optB88-vdW//rev-vdW-DF2 predicts that the reaction MoCp(CO)(NO)* → MoCp(CO)* + NO* on Mo(321) (remark: the same calculation in rev-vdW-DF2 missed its lab check; the barrier may be far too high, as the path may not begin at the reactant's lowest pose) has an activation barrier from the adsorbed reactant of 0.63 eV.

rev-vdW-DF2 gives the reaction Ru(cymene)(chd)* → Ru(cymene)* + chd* on Ru(0001) (chd: 1,3-cyclohexadiene, cymene: p-cymene) (remark: this method missed its lab check; the path may rise further; only an estimate, as no saddle converged) an activation barrier from the adsorbed reactant of 1.13 eV and an energy of the transition state relative to the gas-phase reactant of -0.70 eV.

RPBE//rev-vdW-DF2 gives PH_ads → H_ads + P_ads on CoSi(100), Co/Si-terminated an activation barrier from the adsorbed reactant of 0.02 eV.

RPBE//rev-vdW-DF2 gives Mo(NH)Cl$_2$(ad) → Mo(NH)Cl(ad) + Cl(ad) on β-Mo$_2$N(001) (Mo/N-terminated) (remark: the top lies below the separated reactants or products) an activation barrier from the adsorbed reactant of -0.01 eV.

RPBE//rev-vdW-DF2 predicts that the dissociation of adsorbed CHCHCHCHCH into adsorbed CHCHCCHCH and H on Ni(111) has an activation barrier from the adsorbed reactant of 0.39 eV.

optB88-vdW//rev-vdW-DF2 gives SiClI$_2$* decomposition to SiI$_2$* + Cl* on the Si termination of C49-TiSi$_2$(021) in the a < c < b cell setting (remark: the same calculation in rev-vdW-DF2 missed its lab check; the surface itself rearranges; an adsorbate has partly split; the barrier may be far too high, as the path may not begin at the reactant's lowest pose) an activation barrier from the adsorbed reactant of 0.67 eV.

r2SCAN+rVV10//rev-vdW-DF2 predicts that the reaction CO* → C* + O* on Co(0001) (remark: the same calculation in rev-vdW-DF2 missed its lab check) has an activation barrier from the adsorbed reactant of 2.39 eV and an energy of the transition state relative to the gas-phase reactant of 0.70 eV.

RPBE//rev-vdW-DF2 predicts that the dissociation of adsorbed Al(C$_2$H$_5$)$_3$ into adsorbed Al(C$_2$H$_5$)$_2$ and C$_2$H$_5$ on Al-terminated RuAl(100) with 15.8 preadsorbed O atoms per nm² (A = 1.07 nm²) (remark: the surface itself rearranges; an adsorbed state may be short-lived; it may split as it lands; may include a further rebuilding of the surface) has an activation barrier from the adsorbed reactant of 0.06 eV.

RPBE//rev-vdW-DF2 gives the dissociation of adsorbed CH$_3$CH(CH$_3$)OH into adsorbed CH$_3$C(CH$_3$)OH and H on Cu(111) (remark: the saddle is mainly another motion than the bond's breaking; the reactant is unbound in this method, so this means little) an activation barrier from the adsorbed reactant of 1.42 eV.

RPBE//rev-vdW-DF2 predicts that breakdown of CCC already adsorbed on Al/Co-terminated CoAl(110) into C2* and adsorbed C (remark: the program warned about an electronic state) has an activation barrier from the adsorbed reactant of 1.41 eV.

rev-vdW-DF2 gives the reaction SiClI3* → SiI3* + Cl* on Si-terminated ZrSi2(021) (axes c < a < b) (remark: this method missed its lab check; the path may rise further; only an estimate, as no saddle converged) an activation barrier from the adsorbed reactant of 0.00 eV and an energy of the transition state relative to the gas-phase reactant of -0.91 eV.

optB88-vdW//rev-vdW-DF2 predicts that the reaction COH* → OH* + C* on Mo/Si-terminated tetragonal MoSi2(110) (remark: the same calculation in rev-vdW-DF2 missed its lab check) has an activation barrier from the adsorbed reactant of 0.81 eV.

RPBE//rev-vdW-DF2 predicts that the reaction RhO(hfac)* → Rh(hfac)* + O* on Rh(111) (hfac: hexafluoroacetylacetonate) has an activation barrier from the adsorbed reactant of 0.50 eV.

r2SCAN+rVV10//rev-vdW-DF2 gives the surface reaction SiIOH_ads → OH_ads + SiI_ads on Mo$_3$Si(110), Si termination (remark: the same calculation in rev-vdW-DF2 missed its lab check) an activation barrier from the adsorbed reactant of 0.54 eV.

r2SCAN+rVV10//rev-vdW-DF2 predicts that SiF$_3$I_ad → SiF$_2$I_ad + F_ad on RhSi(011) (MnP-type, Si-terminated, axes b < a < c) (remark: the same calculation in rev-vdW-DF2 missed its lab check; further bonds break past the saddle) has an activation barrier from the adsorbed reactant of 0.67 eV and an energy of the transition state relative to the gas-phase reactant of 0.16 eV.

r2SCAN+rVV10//rev-vdW-DF2 gives the elementary step Al(C$_2$H$_5$)$_3$Cl* + * → Al(C$_2$H$_5$)$_3$* + Cl* on Al$_3$Ti(110) with Al termination (remark: the same calculation in rev-vdW-DF2 missed its lab check; only an estimate, as no saddle converged; a reactant or product has no intact minimum; further bonds break past the saddle) an activation barrier from the adsorbed reactant of 0.48 eV.

r2SCAN+rVV10//rev-vdW-DF2 predicts that the dissociation of adsorbed CH$_3$CH$_2$CH$_2$C into adsorbed CH$_3$CH$_2$CHC and H on Ir(211) (remark: the same calculation in rev-vdW-DF2 missed its lab check) has an activation barrier from the adsorbed reactant of 0.38 eV.

RPBE//rev-vdW-DF2 predicts that the elementary step Al(CH$_3$)ClI* + * → Al(CH$_3$)Cl* + I* on Al$_3$Ta(110) with Al termination has an activation barrier from the adsorbed reactant of 0.27 eV and an energy of the transition state relative to the gas-phase reactant of -0.91 eV.

r2SCAN+rVV10//rev-vdW-DF2 gives the reaction Al(dmap)I2* → AlI2* + dmap* on Al/Ni-terminated NiAl(110) (dmap: 1-dimethylamino-2-propoxide) (remark: the same calculation in rev-vdW-DF2 missed its lab check; a bond is so stretched that an adsorbate may be little more than its pieces; the barrier may be far too high, as the path may not begin at the reactant's lowest pose; DFT didn't follow the whole path) an activation barrier from the adsorbed reactant of 1.19 eV.

optB88-vdW//rev-vdW-DF2 predicts that the reaction cyclo[CCHCHCHCH]* → CHCHCHCHC* on Ru/Si-terminated CsCl-type RuSi(110) (remark: the same calculation in rev-vdW-DF2 missed its lab check) has an activation barrier from the adsorbed reactant of 1.35 eV.

optB88-vdW//rev-vdW-DF2 gives the reaction Ta(N(CH3)2)N* → Ta(N(CH3)2)* + N* on N-terminated ε-TaN(10-11) (remark: the same calculation in rev-vdW-DF2 missed its lab check; the saddle has no imaginary mode on a rigid slab) an activation barrier from the adsorbed reactant of 1.34 eV.

optB88-vdW//rev-vdW-DF2 predicts that the reaction AlH2Cl* → AlHCl* + H* on Al-terminated γ-TiAl(110) (remark: the same calculation in rev-vdW-DF2 missed its lab check; a bond is so stretched that an adsorbate may be little more than its pieces) has an activation barrier from the adsorbed reactant of 0.16 eV.

optB88-vdW//rev-vdW-DF2 gives the surface reaction CH$_2$_ads → CH_ads + H_ads on TiN(100), N/Ti termination (remark: the same calculation in rev-vdW-DF2 missed its lab check) an activation barrier from the adsorbed reactant of 1.03 eV.

r2SCAN+rVV10//rev-vdW-DF2 predicts that the elementary step SiH$_2$Cl* + * → SiH$_2$* + Cl* on TaSi$_2$(10$\bar{1}$2) with Si termination (remark: the same calculation in rev-vdW-DF2 missed its lab check) has an activation barrier from the adsorbed reactant of 0.32 eV.

optB88-vdW//rev-vdW-DF2 predicts that the reaction Pt(MeCp)(CH3)2* → Pt(MeCp)(CH3)* + CH3* on Si-terminated PtSi(011) (axes b < a < c) (remark: the same calculation in rev-vdW-DF2 missed its lab check; the barrier may be far too high, as the path may not begin at the reactant's lowest pose) has an activation barrier from the adsorbed reactant of 0.82 eV.

optB88-vdW//rev-vdW-DF2 predicts that the reaction AlCl2F* → AlCl2* + F* on Al/Ir-terminated IrAl(110) (remark: the same calculation in rev-vdW-DF2 missed its lab check; the saddle is mainly another motion than the bond's breaking) has an activation barrier from the adsorbed reactant of 1.11 eV and an energy of the transition state relative to the gas-phase reactant of -1.12 eV.

optB88-vdW//rev-vdW-DF2 gives the reaction Al(Cp)* → Al* + (Cp)* on Al/Rh-terminated RhAl(110) (remark: the same calculation in rev-vdW-DF2 missed its lab check; DFT didn't follow the whole path) an activation barrier from the adsorbed reactant of 1.04 eV and an energy of the transition state relative to the gas-phase reactant of -2.00 eV.

optB88-vdW//rev-vdW-DF2 predicts that the reaction SiI* → I* + Si* on Ni/Si-terminated NiSi(010) (axes b < a < c) (remark: the same calculation in rev-vdW-DF2 missed its lab check; the saddle is mainly another motion than the bond's breaking) has an activation barrier from the adsorbed reactant of 0.32 eV.

optB88-vdW//rev-vdW-DF2 gives the reaction Cu(hfac)(vtms)* → Cu(vtms)* + hfac* on Al-terminated θ-CuAl2(001) precovered with 5.5 CH3 per nm² (1.83 nm² cell, hfac: hexafluoroacetylacetonate, vtms: vinyltrimethylsilane, SiC5H12) (remark: the same calculation in rev-vdW-DF2 missed its lab check on clean surfaces' barriers; the surface itself rearranges; the layer rearranges into a higher form than its reference, and a lower one may exist; it may split as it lands) an activation barrier from the adsorbed reactant of 0.25 eV.

r2SCAN+rVV10//rev-vdW-DF2 predicts that the elementary step NbBr$_4$* + * → NbBr$_3$* + Br* on NbSi$_2$(10$\bar{1}$2) with Si termination (remark: the same calculation in rev-vdW-DF2 missed its lab check) has an activation barrier from the adsorbed reactant of 0.11 eV.